rhombohedral Cl6LiNa2Sc (space group No. 146), neutral V_Na defect (site 2 of 2), periodic cell with 40 atoms by DFT-PBEsol (remark: doubtful: the moment doesn't fit the electron count, so bands are partly filled on this k-mesh) => total spin magnetic moment of the cell 0.811 μ_B, maximum spin magnetic moment on a single atom 0.066 μ_B